DFT results

Calculations on the etch step (*CH2)(*O)2SiF + CH3F(g) → (*CH2)(*O)SiF2 + *OCH3 (CH3F breaking the Si-O back bond; CH2 in place of one of the site's O neighbours) on low-cristobalite SiO₂(101) carrying 4.9 single silanol (≡Si–OH) sites per nm² (1.63 nm² surface cell) with r²SCAN+rVV10 yield a Si-F distance at the transition state (a bond that the reaction forms) of 1.74 Å, a O-C distance at the transition state (a bond that the reaction forms) of 2.25 Å, a scissile F–C bond length in the transition structure of 2.10 angstrom, a scissile Si–O bond length in the transition structure of 1.77 angstrom and a lower limit of the transition-state imaginary vibrational frequency of 421 cm-1.